{"formula": "TiNb₃C₂N₂", "sg": "I4/mmm", "case": "neutral Vac_Nb (next to 4 C and 2 N), 32-atom cell, from the pure elements", "xc": "r2SCAN+D3(BJ)-ATM+SOC", "defect formation energy [eV]": 3.49}
{"formula": "Ru4Pd4SbAs3", "sg": "P-43m", "xc": "optB86b-vdW", "volume [Å³ per atom]": 16.6}